MACE-MPA-0 (machine-learned potential) gives KInAs (C2/m, monoclinic) a ΔH$_f$ of -0.43 eV atom⁻¹.
HSE06 hybrid DFT gives ZrCrAs (Pnma, orthorhombic) (same cell size and shape as ZrCrP) a computed band-gap energy of 0.00 eV.
HSE06 hybrid DFT predicts that SnGe$_3$Se$_3$Te (Amm2, orthorhombic) (+2% biaxial strain in (100), no Poisson relaxation) has a computed lowest direct bandgap of 0.787 eV, a median optical excitation energy of 2.341 eV, a strain-induced change in total energy of 5.883 meV per atom and an avg. in-plane stress (+ = tension) of 1.898 GPa.
rVV10 predicts that MnRu$_2$As (P4/mmm, tetragonal) (parallel spin configuration) has a DOS within ~0.4 eV of E$_F$ of 0.673 states/eV per atom, an electron spin polarization in an energy window around E$_F$ of 48.14 % and a largest on-site spin moment of 3.205 μB.
vdW-DF-cx predicts that BaSrRhH$_5$ (Imm2, orthorhombic) (ε_[100] = +2.4%, uniaxial) (remark: doubtful) has a directionally averaged hole effective mass (harmonic mean) of 1.386 m₀.
HSE06 hybrid DFT gives Ta$_4$ReWMnFe (Pmm2, orthorhombic) a DOS within ~0.4 eV of E$_F$ of 0.456 states/eV per atom, an electron spin polarization in an energy window around E$_F$ of 1.98 % and a largest on-site spin moment of 2.923 μB.
HSE06 hybrid DFT gives Ca$_3$SiO (Pnma, orthorhombic) a largest O–ligand distance in the first coordination shell of 2.367 Å.
PET-MAD-S 1.6 (machine-learned potential) predicts that Sc$_2$AlSe (R3m, rhombohedral) has a lowest optical phonon frequency at Γ (imaginary shown as negative) of 145.9 1/cm.
DFT (PBEsol) predicts that BeHg$_2$SSe$_2$ (Imm2, orthorhombic) has a cell volume per atom of 23.2 Å^3/atom.
SevenNet-0 (machine-learned potential) predicts that In$_2$Ga$_5$P$_5$Sb$_2$ (R3m, rhombohedral) has a ΔH$_f$ of -0.24 eV atom⁻¹.
DFT (PBEsol) gives CoRu (P-3m1) (remark: doubtful: the cell is unstable against strain in DFT) an elastic stiffness constant C$_{11}$ of 375.4 GPa, an elastic stiffness constant C$_{12}$ of 221.8 GPa, an elastic stiffness constant C$_{13}$ of 126.4 GPa, an elastic stiffness constant C$_{33}$ of 507.7 GPa and an elastic stiffness constant C$_{44}$ of -2.06 GPa.
mBJ predicts that NaBiHf$_2$O$_6$ (C2/m, monoclinic) (same cell size and shape as NaBiTi$_2$O$_6$) has a computed lowest direct bandgap of 4.157 eV.
DFT (PBEsol) gives Li$_2$PbCrO$_4$ (I$\bar{4}$2m, tetragonal) a ΔH$_f$ of -1.76 eV atom⁻¹.
r2SCAN meta-GGA predicts that SrRu2O6 (P63/mcm) has an elastic stiffness constant C$_{44}$ of 30.75 GPa, a polycrystalline Poisson's ratio ν (Hill average) of 0.347, a polycrystalline longitudinal sound velocity of 5.422 km/s, an isotropic aggregate V$_S$ of 2.627 km/s and an elastic Debye temperature θ$_D$ of 367.1 K.
PET-OMat-S+D3(BJ) (machine-learned potential) gives ZrPtS$_4$ (P2/m, monoclinic) (ε_[001] = -1%, uniaxial) a cell volume per atom of 19.8 Å^3/atom.
DFT-LDA gives CO$_2$ (P4$_2$/mnm, tetragonal) (external pressure of 1 GPa) a conduction-band effective mass of 0.84 m₀.
TASK gives Al3Ga3S6TeSe2 (Cm) (+1% biaxial strain in the (001) plane) a computed lowest direct bandgap of 1.720 eV.
r2SCAN meta-GGA predicts that Ca2LaAg2Al7 (R-3m) has a cell length a of 5.632 Å, a c-axis lattice parameter of 26.82 Å, a crystal density of 4.217 g cm⁻³ and a nearest-neighbor distance averaged over all atoms of 2.852 Å.
r2SCAN meta-GGA predicts that La$_2$Ni$_4$ZnGa$_3$ (P$\bar{4}$m2, tetragonal) (ε_[110] = -2.4%, uniaxial) (remark: doubtful) has a strain-induced change in total energy of -0.288 meV per atom.
r2SCAN meta-GGA gives Cd$_2$ZnC$_{10}$N$_4$O$_8$H$_{14}$Cl$_4$ (P$\bar{1}$, triclinic) a bulk modulus B of 20 GPa.
OFR2 predicts that PbZnSbF (P4/nmm, tetragonal) (remark: doubtful: it includes the strain energy of another functional's geometry) has a ΔH$_f$ of -0.86 eV atom⁻¹.
PBE0 predicts that Y$_2$ScAlO$_6$ (R$\bar{3}$, rhombohedral) ([0001] axis strained by +1.6%, remaining dimensions unchanged) has a computed lowest direct bandgap of 7.056 eV.
DFT (PBEsol) predicts that La2RhIn4Si2 (I4/mmm) has a cell volume per atom of 23.2 Å^3/atom.
MVS predicts that LaCmBr$_3$Cl$_3$ (P$\bar{6}$, hexagonal) has a magnetic moment per atom of 0.88 μB per atom.
rev-vdW-DF2 predicts that InGa$_6$N$_4$As$_3$ (R3m, rhombohedral) (biaxially strained by -1% in the (0001) plane) has a DOS within ~0.4 eV of E$_F$ of 0.117 states/eV per atom.
SevenNet-l3i5 (machine-learned potential) gives TcBa₂S₄ (I4/mmm) a Hill-averaged shear modulus G$_H$ of 23.71 GPa, a Hill-averaged Young's modulus of 62.00 GPa, an elastic stiffness constant C$_{11}$ of 88.28 GPa, an elastic stiffness constant C$_{12}$ of 43.48 GPa, an elastic stiffness constant C$_{13}$ of 31.12 GPa and an elastic stiffness constant C$_{33}$ of 95.08 GPa.
DFT-LDA predicts that MnAlGe (Pmmn, orthorhombic) (90° magnetic spiral) has a magnetic moment per atom of 0.00 μB per atom. In the lab, MnAlGe (Cu2Sb type, P4/nmm) shows a saturation moment per atom of 0.567 μB.
r2SCAN meta-GGA gives Na$_2$UO$_4$ (Pbam, orthorhombic) (under +4.5% shear between [010] and [100]) a computed band-gap energy of 2.10 eV.
rVV10 gives ScSbSe3 (P21/m) (+1.6% biaxial strain in the (001) plane) a directionally averaged hole effective mass (harmonic mean) of 0.531 m₀, a strain-induced change in total energy of 3.627 meV per atom and an avg. in-plane stress (+ = tension) of 1.311 GPa.
HSE06+D3 predicts that HgBr (I4/mmm, tetragonal) (same cell size and shape as HgCl) has a nearest-neighbor distance averaged over all atoms of 2.552 Å and an avg. 1NN shell distance (Br site) of 2.552 Å.
r2SCAN meta-GGA predicts that Pb$_4$Hg$_2$SeTe$_5$ (Cm, monoclinic) has a cell volume per atom of 38.1 Å^3/atom.
DFT-LDA gives C$_{11}$H$_7$N (P2$_1$, monoclinic) (biaxially strained by +2.25% in the (001) plane) a conduction-band effective mass of 3.35 m₀.